First-principles data

tetragonal AuAgIr2Y4C2 (No. 139) by DFT (r2SCAN) -> DOS within ~0.2 eV of E_F 0.275 states/eV per atom
TaRh3 (P63/mmc) by DFT-PBEsol -> DOS within ~0.2 eV of E_F 0.629 states/eV per atom
cubic Zr3Ge (No. 221), with the lattice vectors of Ti3Ge by mBEEF -> DOS within ~0.2 eV of E_F 0.921 states/eV per atom, average electron speed at the Fermi level 4.595 10⁵ m/s
hexagonal Sn2AgIrMg4 (No. 187) by optB88-vdW -> DOS within ~0.2 eV of E_F 0.255 states/eV per atom
tetragonal ZnCuV4 (No. 123) by LDA (VWN) -> DOS within ~0.2 eV of E_F 0.867 states/eV per atom
cubic GaMg3 (No. 221) by DFT-PBEsol -> DOS within ~0.2 eV of E_F 0.388 states/eV per atom, average electron speed at the Fermi level 10.33 10⁵ m/s, Voigt–Reuss–Hill shear modulus 23.50 GPa, E_VRH 60.02 GPa, C11 70.83 GPa, C12 31.93 GPa
TiV3CN3 (Pm-3m) by DFT-PBEsol -> DOS within ~0.2 eV of E_F 0.663 states/eV per atom, Voigt–Reuss–Hill shear modulus 195.2 GPa, E_VRH 489.0 GPa, C11 655.8 GPa, C12 166.1 GPa, C44 167.7 GPa
orthorhombic CrTi2 (No. 63) by DFT (r2SCAN) -> DOS within ~0.2 eV of E_F 1.304 states/eV per atom
monoclinic PbSnGe3Si3 (No. 6) by DFT-PBEsol -> DOS within ~0.2 eV of E_F 0.073 states/eV per atom
Ca2LaS3 (P-3m1) by DFT (r2SCAN) -> DOS within ~0.2 eV of E_F 0.273 states/eV per atom
rhombohedral Ta4Ti (No. 166) by DFT (LDA) -> DOS within ~0.2 eV of E_F 1.498 states/eV per atom
orthorhombic tantalum phosphide (No. 62) by DFT (LDA) -> DOS within ~0.2 eV of E_F 0.326 states/eV per atom